crystal	system	functional	remark	total minus initial-state Al 2p BE shift, both measured from the mean line inside the amorphous Al2O3 with the defect absent [eV]
amorphous ZrO2 on amorphous Al2O3	Al atom (bonded to 4 O at 1.76 to 1.95 Å and 1 Zr at 3.20 Å; 1.8 Å from the defect's centre; 1.0 Å into the amorphous Al2O3 from the interface) at an O vacancy (charge +1; spin moment 1 μB; 0.5 Å into the amorphous Al2O3 from the interface) in a stack	PBEsol ΔSCF on HSE06 geometries	atoms' shifts narrowly missed their lab check; one small model of the interface; includes a move of the unpaired electrons, which photoemission may not show; the frozen core made Al's shifts 12% off in test molecules	-0.74